1. Cs3Cl2Br [P-6m2]: DFT-PBEsol ε(0) 5.9
2. MnAg2Sn [Fm-3m]: DFT (LDA) net magnetic moment μ 0.99 Bohr magnetons per atom